Hf2H4SeS3 (space group Cm) by r2SCAN+D3(BJ) (remark: doubtful: the cell and its end members may not have kept one structure) -> ΔE_mix vs. C2/m HfH2Se2 and C2/m HfH2S2 0.433 meV/atom
H4 Hf2 S1 Se3 (space group Cm, No. 8) by HSEsol (remark: doubtful: it includes the strain energy of another functional's geometry) -> ΔE_mix vs. C2/m HfH2Se2 and C2/m HfH2S2 0.743 meV/atom